gaseous Ti(NMe2), name: (dimethylamido)titanium by ωB97M-V//ωB97X-D3(BJ) => Ti 4s share of the extra electron's orbital in the relaxed anion 77 %, Ti 3d share of the extra electron's orbital in the relaxed anion 5 %, share of the extra electron's orbital in the relaxed anion that lies outside the free atoms' occupied shells 17 %, root-mean-square radius of the extra electron's orbital in the relaxed anion 2.7 Å
gaseous TiF(NH2), name: amidofluorotitanium by ωB97M-V//ωB97X-D3(BJ) => Ti 4s share of the extra electron's orbital in the relaxed anion 62 %, Ti 3d share of the extra electron's orbital in the relaxed anion 24 %, share of the extra electron's orbital in the relaxed anion that lies outside the free atoms' occupied shells 12 %, root-mean-square radius of the extra electron's orbital in the relaxed anion 2.5 Å